Calculated properties

DFT-HSE06 predicts that a near-interface V_Ga at SiO2/GaN(1-100) (d = 4.3 Å from interface 2 into GaN, NN: 4 N) (remark: one site in one model; the defect moves or rebonds away from this site; not converged with the cell's size; this method missed its lab check) has a +3/0 trap level above the GaN valence band edge of 0.98 eV, a CTL (+3/0) depth below the GaN CBM of 2.23 eV, an E(+3/0) − EV, with EV of amorphous SiO2 of 2.25 eV and an E_CBM(a-SiO2) − ε(+3/0) of 5.22 eV. DFT-HSE06 gives an interface-adjacent O interstitial in the Al2O3/GaN(0001) heterostructure (2.2 Å into the GaN from interface 1, the Ga face, (0001), of GaN against Al2O3, bonded to 4 Ga at charge +2, bonded to 3 Ga at charge -2) (remark: one site in one model; a metastable level; not converged with the cell's size; this method missed its lab check) a -1/-2 trap level above the GaN valence band edge of 1.93 eV, a CTL (-1/-2) depth below the GaN CBM of 1.28 eV, an E(-1/-2) − EV, with EV of amorphous Al2O3 of 2.33 eV and an E_CBM(a-Al2O3) − ε(-1/-2) of 3.10 eV. DFT-r2SCAN predicts that vacant N site near the boundary between Si3N4 and GaN(1-100) (interface 2, depth 4.1 Å into a-Si3N4, 3 silicon neighbors) (remark: one site in one model; one charge is only metastable; the same calculation in HSE06 missed its lab check) has a +1/0 trap level above the GaN valence band edge of 3.25 eV, a +1/-1 trap level above the GaN valence band edge of 3.24 eV and a 0/-1 trap level above the GaN valence band edge of 3.22 eV. TASK predicts that an interface-adjacent H interstitial in the Al2SiO5/GaN(0001) heterostructure (0.3 Å from interface 2 toward the GaN bulk, N-polar GaN(000-1) in contact with Al2SiO5, +1 charge state bonded to 1 N, -1 charge state bonded to 1 Si) (remark: one site in one model; one charge is only metastable; the H stays a proton, with its electrons on the stack's own atoms; the same calculation in HSE06 missed its lab check) has a +1/0 trap level above the GaN valence band edge of 3.61 eV. DFT-HSE06 gives vacant Ga site near the interface of pseudomorphic Al0.25Ga0.75N on GaN(0001) (d = 6.1 Å into Al0.25Ga0.75N from interface 2, (000-1) N-face of GaN abutting Al0.25Ga0.75N, NN: 4 N) (remark: one site in one model; one charge is only metastable; the defect moves or rebonds away from this site; includes a wider rearrangement of the stack; not converged with the cell's size; this method missed its lab check) a +4/+3 trap level above the GaN valence band edge of -0.03 eV, a CTL (+4/+3) depth below the GaN CBM of 3.24 eV, a +4/+3 trap level above the Al0.25Ga0.75N valence band edge of 0.24 eV and a CTL (+4/+3) depth below the Al0.25Ga0.75N CBM of 3.47 eV. HISS predicts that a near-interface V_Ga at HfO2/GaN(0001) (d = 0.9 Å from interface 1 into GaN, (0001) Ga-face of GaN abutting HfO2, NN: 3 N + 1 O) (remark: one site in one model; the same calculation in HSE06 missed its lab check) has a -2/-3 trap level above the GaN valence band edge of 2.58 eV. TASK gives an Al-vacancy defect near the interface of pseudomorphically strained Al0.5Ga0.5N on GaN(0001) (d = 1.0 Å into Al0.5Ga0.5N from interface 2, (000-1) N-face of GaN abutting Al0.5Ga0.5N, NN: 4 N) (remark: one site in one model; one charge is only metastable; the defect moves or rebonds away from this site; not converged with the cell's size; the same calculation in HSE06 missed its lab check) a +4/+3 trap level above the GaN valence band edge of -0.59 eV.